TaPtSe3Te [No. 8], atomically thin sheet, 1 layer; LDA; density of states within about 0.2 eV of the Fermi level 0.614 states/eV per atom
FeSeO4 (ferrous selenate) [No. 31]; HSE06 (remark: not the ground state); calculated band gap 2.81 eV
Fr2MnCl4 [No. 139]; B1WC; calculated widest gap near the Fermi level 4.773 eV; calculated gap between filled and empty levels 4.773 eV; largest spin moment on one atom 4.501 μB
TaWS3Te, bismuth substitutional on tellurium (BiTe) in a sheet, 1 in 6; HSE06 (remark: doubtful); work function 5.90 eV
Li2InGaSe4 [No. 82], silicon substitutional on gallium (SiGa), 1 in 5; GGA-PBEsol; substitution energy 1.74 eV
rock salt manganese mononitride [No. 225], bismuth substitutional on manganese (BiMn), 1 in 16; GGA-PBEsol (remark: not the ground state); density of states within about 0.4 eV of the Fermi level 0.605 states/eV per atom; spin polarisation near the Fermi level -3.60 %; largest spin moment on one atom 2.617 μB
Au2In3 [No. 194]; r²SCAN; volume 23.3 Å³ per atom
LaYPd6 [No. 123], calcium substitutional on yttrium (CaY), 1 in 4; PET-OMAD-S (machine-learned potential); substitution energy 1.51 eV
Ti4CSb2 [I4/mmm]; HSE06 (remark: doubtful: it includes the strain energy of another functional's geometry); energy of formation -0.65 eV per atom
Ta3W4Mo2 [No. 164], neutral molybdenum-on-tantalum antisite defect (MoTa) (next to 1 Mo, 3 Ta and 4 W), 36-atom cell, from the pure elements; GGA-PBEsol; defect formation energy -0.05 eV
NiAu4Cu2 [No. 139]; r²SCAN; energy of formation 0.03 eV per atom
SrCa4O5(010) [No. 12], 5.1 Å film; HSE06; ionization potential 3.94 eV